RPBE on rescaled r2SCAN geometries gives a free-standing 0.55 nm diameter [110] nanowire of Al3Sc (Pm-3m) (8 atoms per repeat, as Al6Sc2) a DOS at E_F of 1.04 states/(eV atom).
DFT-PBEsol predicts that an unsupported 0.8-nm-thick nanosheet with (110) faces, made of CoAl (Pm-3m, #221) (4 atomic layers, with 8.9 N atoms/nm² adsorbed in an ordered layer on the top face) (remark: the adsorbed layer is unstable against desorbing as molecules) has a Fermi-level DOS normalized per conductor atom of 0.762 states/(eV atom).
PBEsol + non-self-consistent spin-orbit coupling on rescaled r2SCAN geometries predicts that an unsupported 1.78-nm-thick nanosheet with (11-20) faces, made of MoP (P-6m2, #187) (11 atomic layers) (remark: functionals differ widely on its moments) has a DOS at E_F of 0.786 states/(eV atom).
LDA on PBEsol geometries gives a random distribution of Si on the Cu sublattice of Cu (Fm-3m, #225) (5.8 per 100 lattice sites) a DOS at E_F of 0.29 states/(eV atom).
DFT (r2SCAN) gives a free-standing [0001] NW (diameter 0.64 nm) of Ru (P63/mmc, #194) (10 atoms per repeat) (remark: magnetic here, unlike the bulk, perhaps spuriously) a DOS at E_F of 0.652 states/(eV atom).
RPBE on rescaled r2SCAN geometries predicts that a free-standing [100] NW (diameter 0.99 nm) of NbP (I41md, #109) (16 atoms per repeat, as Nb8P8) (remark: another spin state competes) has a DOS at E_F of 0.707 states/(eV atom).
r2SCAN on PBEsol geometries predicts that a random distribution of P on the Rh sublattice of Rh (Fm-3m, #225) (5.8 per 100 lattice sites) has a DOS at E_F of 1.1 states/(eV atom).
DFT-PBEsol gives vacancies created by randomly removing Al atoms in CuAl (C2/m, #12) (6.0 per 100 lattice sites, or 12% of the Al sites) a DOS at E_F of 0.27 states/(eV atom).
RPBE on rescaled r2SCAN geometries predicts that an unsupported 3.07-nm-thick nanosheet with (111) faces, made of CoSi2 (Fm-3m, #225) (30 atomic layers, both faces Si-terminated and cut 0.77 Å above the next Co layer, with 8.2 N atoms/nm² adsorbed in an ordered layer on the top face) has a Fermi-level DOS normalized per conductor atom of 0.402 states/(eV atom).
RPBE on rescaled r2SCAN geometries gives a free-standing [110] NW (diameter 2.04 nm) of Ag (Fm-3m, #225) (55 atoms per repeat) a DOS at E_F of 0.316 states/(eV atom).
PBEsol on rescaled r2SCAN geometries predicts that an unsupported 1.26-nm-thick nanosheet with (100) faces, made of NiSi2 (Fm-3m, #225) (9 atomic layers, both faces Si-terminated) has a DOS at E_F of 0.366 states/(eV atom).
DFT (r2SCAN) predicts that a free-standing [001] NW (diameter 0.44 nm) of PtSi (Pnma, #62) (6 atoms per repeat, as Pt3Si3) (remark: partly reconstructed from the ideal cut) has a broadened density of states at the Fermi level (E_F in the band gap) of 0.0002 states/(eV atom).
DFT (r2SCAN) gives an unsupported 1.1-nm-thick nanosheet with (100) faces, made of CoSi (P213, #198) (20 atomic layers, both faces Co/Si-terminated and cut 1.32 Å above the next Co/Si layer) (remark: magnetic here, unlike the bulk, perhaps spuriously; functionals differ widely on its moments) a DOS at E_F of 0.283 states/(eV atom).
RPBE on rescaled r2SCAN geometries predicts that an unsupported 1.77-nm-thick nanosheet with (10-10) faces, made of WC (P-6m2, #187) (14 atomic layers, unlike faces with the top one C-terminated) (remark: functionals differ widely on its moments) has a DOS at E_F of 0.322 states/(eV atom).
RPBE on rescaled r2SCAN geometries predicts that an unsupported 3.04-nm-thick nanosheet with (110) faces, made of NiAl (Pm-3m, #221) (15 atomic layers, with 8.6 O atoms/nm² adsorbed in an ordered layer on the top face) has a Fermi-level DOS normalized per conductor atom of 0.448 states/(eV atom).
DFT-PBEsol gives an unsupported 0.45-nm-thick nanosheet with (111) faces, made of Pt (Fm-3m, #225) (2 atomic layers) a DOS at E_F of 2.71 states/(eV atom).